Calculations on a 2D sheet of Bi2Te3-type indium(III) telluride (R-3m) (2 layers thick) with r2SCAN+D3(BJ) yield an electronic density of states near the Fermi level (within about 0.2 eV) of 0.274 states/eV per atom.

Calculations on the (110) surface of Ta (Im-3m) (7.0 Å film) with r2SCAN yield an electronic density of states near the Fermi level (within about 0.2 eV) of 1.267 states/eV per atom.

Calculations on the (001) facet of IrRh2Al3 (C2/m) (film 12.6 angstroms in thickness) with PBE yield an electronic density of states near the Fermi level (within about 0.2 eV) of 0.286 states/eV per atom.

With PBE, we obtain for the (100) facet of LaCu2Sn2 (P4/nmm) (film 9.0 angstroms in thickness) an electronic density of states near the Fermi level (within about 0.2 eV) of 0.560 states/eV per atom.

Calculations on the (110) facet of rocksalt titanium nitride (film 7.5 angstroms in thickness) with PBE yield an electronic density of states near the Fermi level (within about 0.2 eV) of 0.525 states/eV per atom.

With PBEsol+D3(BJ), we obtain for the (100) facet of Au3CuSn4 (C2/m) (film 5.4 angstroms in thickness) an electronic density of states near the Fermi level (within about 0.2 eV) of 0.452 states/eV per atom.

Calculations on WGeSi (I4mm) with PBEsol yield an electronic density of states near the Fermi level (within about 0.2 eV) of 0.162 states/eV per atom and a mean magnitude of the group velocity on the Fermi surface of 4.936 10⁵ m/s.

Calculations on the (101) facet of tetrataenite (NiFe) (film 12.3 angstroms in thickness) with LDA yield an electronic density of states near the Fermi level (within about 0.2 eV) of 0.859 states/eV per atom, a spin polarisation in the vicinity of the Fermi level of -55.90 % and a largest local magnetic moment (spin contribution) of 2.784 μ_B.

Calculations on a 2D sheet of Hf3Se5Te (Cm) (2 layers thick) with optB86b-vdW (remark: doubtful) yield an electronic density of states near the Fermi level (within about 0.2 eV) of 0.092 states/eV per atom.

With PBEsol, we obtain for the (11-20) surface of TaNbC2 (P-6m2) (5.6 Å film) an electronic density of states near the Fermi level (within about 0.2 eV) of 0.269 states/eV per atom.

Calculations on the (100) facet of tin (Sn) (Imma) (film 8.6 angstroms in thickness) with PBE (remark: doubtful: the k-mesh, or the interpolation on it, may be too coarse) yield an electronic density of states near the Fermi level (within about 0.2 eV) of 0.604 states/eV per atom.

With PBEsol, we obtain for the (010) facet of W3Mo2 (Fmmm) (film 6.7 angstroms in thickness) an electronic density of states near the Fermi level (within about 0.2 eV) of 0.876 states/eV per atom.